We ran PET-OMat-S (machine-learned potential) on La1 Mg2 Se6 Ta1 (R3̄) and found that its V/N is 26.4 Å3/atom.